Calculated properties

When an In atom (neighbours O at 2.04, 2.13, 2.16, 2.26, 2.33 and 2.37 Å; nearest metal Zn at 3.03 Å; 3.87 Å from the defect) at interstitial H (charge 0; as H on metal; nearest metals Zn at 1.7 Å, Zn at 1.8 Å, Zn at 3.0 Å, In at 3.6 Å and In at 3.7 Å) in amorphous InGaZnO_x (In/Ga/Zn molar ratio 3/1/2) is calculated with DFT-r2SCAN (remark: a learned potential made the glass; the structure isn't a minimum in HSE06; this method's Ga and In couplings were 30 to 70% too small in two measured radicals; the isotropic part lacks core polarization; this form is never the stable one in HSE06), the isotropic ¹¹⁵In hyperfine coupling is -56.0 MHz, the principal ¹¹⁵In hyperfine value (smallest in size) is -55.4 MHz, the principal ¹¹⁵In hyperfine value (middle in size) is -55.9 MHz and the principal ¹¹⁵In hyperfine value (largest in size) is -56.6 MHz.
When an In atom (neighbours O at 2.05, 2.05, 2.09, 2.13 and 2.46 Å; nearest metal In at 3.28 Å; 4.41 Å from the defect) at interstitial H (charge 0; as H on metal; nearest metals Zn at 1.8 Å, In at 2.2 Å, In at 3.0 Å, Zn at 3.1 Å and Zn at 3.3 Å) in amorphous InGaZnO4 of low density (5.53 g/cm³) is calculated with HSE06 on r2SCAN geometries (remark: a learned potential made the glass; the structure isn't a minimum in HSE06; this method's Ga and In couplings were 30 to 70% too small in two measured radicals; the isotropic part lacks core polarization; this form is never the stable one in HSE06), the isotropic ¹¹⁵In hyperfine coupling is -78.2 MHz, the principal ¹¹⁵In hyperfine value (smallest in size) is -73.3 MHz, the principal ¹¹⁵In hyperfine value (middle in size) is -80.1 MHz and the principal ¹¹⁵In hyperfine value (largest in size) is -81.4 MHz.
When an In atom (neighbours O at 2.10, 2.11, 2.11, 2.20 and 2.35 Å; nearest metal In at 3.08 Å; 2.36 Å from the defect) at an O vacancy (charge +1; the missing O was bonded to 1 In, 1 Ga and 2 Zn; nearest metals Ga at 1.7 Å, Zn at 2.3 Å, In at 2.4 Å, Zn at 2.5 Å and Zn at 3.3 Å) in amorphous In-Ga-Zn oxide (In:Ga:Zn = 4:1:1) is calculated with LAK on r2SCAN geometries (remark: not checked against measurements; a learned potential made the glass; it may ionize in a larger cell; the isotropic part lacks core polarization; this form is never the stable one in HSE06), the isotropic ¹¹⁵In hyperfine coupling is 339 MHz, the principal ¹¹⁵In hyperfine value (smallest in size) is 313 MHz, the principal ¹¹⁵In hyperfine value (middle in size) is 315 MHz and the principal ¹¹⁵In hyperfine value (largest in size) is 390 MHz.
We ran LAK on r2SCAN geometries on an In atom (neighbours O at 2.13, 2.13, 2.17, 2.17 and 2.21 Å; nearest metal Ga at 3.00 Å; 2.38 Å from the defect) at an O vacancy (charge +1; the missing O was bonded to 2 In and 2 Zn; nearest metals Zn at 1.9 Å, Zn at 2.0 Å, In at 2.4 Å, In at 2.5 Å and Ga at 3.3 Å) in amorphous In-Ga-Zn oxide (In:Ga:Zn = 2:1:1) (remark: not checked against measurements; a learned potential made the glass; it may ionize in a larger cell; the isotropic part lacks core polarization; this form is never the stable one in HSE06) and found that its isotropic ¹¹⁵In hyperfine coupling is 385 MHz, its principal ¹¹⁵In hyperfine value (smallest in size) is 369 MHz, its principal ¹¹⁵In hyperfine value (middle in size) is 372 MHz and its principal ¹¹⁵In hyperfine value (largest in size) is 414 MHz.
When an In atom (neighbours O at 2.12, 2.14, 2.15 and 2.19 Å; nearest metal Zn at 3.10 Å; 2.06 Å from the defect) with the most spin in its sphere at an O vacancy (charge +1; the missing O was bonded to 3 In; nearest metals In at 2.1 Å, In at 2.2 Å, In at 2.3 Å, Ga at 3.0 Å and Ga at 3.4 Å) in amorphous InGaZnO_x (In/Ga/Zn molar ratio 3/2/1) is calculated with DFT-r2SCAN (remark: not checked against measurements; a learned potential made the glass; it may ionize in a larger cell; this method's Ga and In couplings were 30 to 70% too small in two measured radicals; the isotropic part lacks core polarization; this form is never the stable one in HSE06), the isotropic ¹¹⁵In hyperfine coupling is 2486 MHz, the principal ¹¹⁵In hyperfine value (smallest in size) is 2420 MHz, the principal ¹¹⁵In hyperfine value (middle in size) is 2423 MHz and the principal ¹¹⁵In hyperfine value (largest in size) is 2615 MHz.
We ran HSE06 on r2SCAN geometries on an In atom (neighbours O at 2.01, 2.11, 2.13 and 2.22 Å; nearest metal In at 3.15 Å; 2.02 Å from the defect) at an O vacancy (charge +1; the missing O was bonded to 2 In and 1 Zn; nearest metals Zn at 2.0 Å, In at 2.0 Å, In at 2.0 Å, In at 3.6 Å and Zn at 3.6 Å) in amorphous indium zinc oxide with an atomic In:Zn ratio of 2:1 (remark: not checked against measurements; a learned potential made the glass; the structure isn't a minimum in HSE06; it may ionize in a larger cell; this method's Ga and In couplings were 30 to 70% too small in two measured radicals; the isotropic part lacks core polarization; this form is never the stable one in HSE06) and found that its isotropic ¹¹⁵In hyperfine coupling is 170 MHz, its principal ¹¹⁵In hyperfine value (smallest in size) is 154 MHz, its principal ¹¹⁵In hyperfine value (middle in size) is 156 MHz and its principal ¹¹⁵In hyperfine value (largest in size) is 200 MHz.
We ran LAK on r2SCAN geometries on an In atom (neighbours O at 2.12, 2.18, 2.23, 2.24 and 2.32 Å; nearest metal Ga at 3.39 Å; 2.28 Å from the defect) at an O vacancy (charge +1; the missing O was bonded to 1 In and 2 Ga; nearest metals Ga at 1.8 Å, Ga at 2.1 Å, In at 2.3 Å, In at 3.1 Å and In at 3.5 Å) in amorphous indium gallium oxide with an atomic In:Ga ratio of 2:1 (remark: not checked against measurements; a learned potential made the glass; it may ionize in a larger cell; the isotropic part lacks core polarization; this form is never the stable one in HSE06) and found that its isotropic ¹¹⁵In hyperfine coupling is 719 MHz, its principal ¹¹⁵In hyperfine value (smallest in size) is 697 MHz, its principal ¹¹⁵In hyperfine value (middle in size) is 701 MHz and its principal ¹¹⁵In hyperfine value (largest in size) is 758 MHz.